Simulation summary

crystal  case  theory  remark  result
anatase TiO2 with 3 Hf for Ti in 8 formula units  one quasi-random cell, stress-free, space group P2, the ideal anatase cell's axes a ≤ b, single domain at 0 K and fixed strain  PBEsol  the same calculation in r2SCAN+rVV10 missed its lab check; a very soft mode makes the permittivity uncertain along one axis; the cell is polar, so this may be a frozen ferroelectric's response  min. principal dielectric constant (static) 22.7; intermediate principal value of the static permittivity tensor 106; largest principal component of the total (electronic + ionic) static dielectric tensor 252
adsorbate-free RuAl(110)  etch step HCl(g) → Cl (on 2 Ru) + H (on 2 Ru) (HCl breaking its H-Cl bond), 1.00 nm² cell  r2SCAN+rVV10  a state may be no true minimum; r2SCAN+rVV10's magnetism here may be an artefact  ZPE(product) − ZPE(separated reactants) -0.01 eV
2H-MoTe2 (space group P63/mmc) doped with 1.6×10²¹ cm⁻³ niobium occupying 12.5% of the molybdenum sites  bulk layered crystal, periodic array of neutral dopants, at the undoped r2SCAN+rVV10 lattice  r2SCAN+rVV10  not checked against measurements; rough, as the carriers share unlike valleys  ⟨Δa/a⟩ expected on full cell relaxation 0.092 %; relative change in lattice parameter c on relaxing the cell -1.048 %; strain ⊥ c expected on cell optimisation 0.662 %; doping-induced linear strain coefficient β (ε = βN) 0.57 Å³; theoretical lattice-strain component of ΔE_g upon doping -0.072 eV
HfO2:Be (3.12 cat%) in the monoclinic P21/c phase with compensating V_O on 1.56% of sites  clamped to the polar phase's (001) plane at -2% biaxial strain, in its own lowest orientation, one quasi-random Hf31BeO63 cell  r2SCAN+rVV10  not checked against measurements  mean static relative permittivity at constant strain 16.4; clamped out-of-plane static dielectric constant with the long axis normal to the film and the 2-fold axis in-plane 14.3; mean high-frequency relative permittivity 4.54; smallest principal component of the clamped static dielectric tensor 14.0; intermediate principal value of the clamped static dielectric tensor 17.4; highest principal static k value at fixed strain 17.8
amorphous InGaZnO4  In atom (bonded to 6 O; 3.35 Å from the defect) at an O vacancy holding one H (charge -1; as H on metal; the missing O was bonded to 2 Ga and 1 Zn; nearest metals Ga at 1.9 Å, Zn at 2.5 Å, Ga at 2.9 Å, Ga at 3.1 Å and In at 3.6 Å)  LAK on r2SCAN geometries  such values missed their lab check, which had only other elements; a learned potential made the glass; metals trap two of the electrons, and in HSE06 such forms are almost never as stable as charge +1; includes a lasting rearrangement of the glass  quadrupole coupling constant C_Q of ¹¹⁵In 209 MHz
the gas-phase insertion CoCl2 + SiH2 → Co(SiH2Cl)Cl  -  r2SCAN-D4//ωB97X-D3(BJ)  the same calculation in ωB97M-V missed its lab check on transition metals' reaction enthalpies; the bond is only partly broken in the product  heat of reaction ΔH at 298 K -203.9 kJ mol⁻¹
interstitial O in amorphous In-Ga-Zn oxide (In:Ga:Zn = 2:3:1)  at a site where it rests at charge 0 as a peroxide ion, with O bonded to Ga at 1.94 Å, In at 2.25 Å, Ga at 2.29 Å, and O bonded to In at 2.21 Å, In at 2.35 Å  HISS  a learned potential made the glass; not checked against measurements, and a related check on crystals missed; one site in one model  transition level ε(0/-2) measured down from the CBM 1.42 eV; transition level ε(0/-2) measured from the VBM 2.05 eV
aqueous oxidation of the Si-Si bond of SiH2(OH)-Si(GeH3)3 (a cluster model of SiGe) by peracetic acid  3 further explicit waters, etchant at 1 mol/L, multistep oxidation  ωB97M-V/C-PCM//B3LYP-D4  this method missed its lab check  free energy of the pre-reaction complex with respect to the isolated reactants at 25 °C 29.8 kJ mol⁻¹; G(adduct intermediate) − G(separated reactants) at 25 °C 92.0 kJ mol⁻¹; Gibbs free energy change from the free reactants to the second transition state (Si–O bond forms as the Si–Si and O–O bonds break) at 25 °C 88.4 kJ mol⁻¹; Gibbs free energy change from the separated reactants to the product complex at 25 °C -485.3 kJ mol⁻¹